DFT results

When the neutral Y vacancy in YScIn2N4 in I4/mmm (32-atom simulation cell) is calculated with PBEsol (remark: doubtful: the moment doesn't fit the electron count, so bands are partly filled on this k-mesh), the total spin moment ms of the cell is 1.195 μ_B and the maximum atom-resolved spin moment is 0.121 μ_B.

When Mg2AgInSe4 in Cm is calculated with BLYP (remark: doubtful: the gap is so narrow that the bands may be inverted), the electron band mass is 0.10 m_0.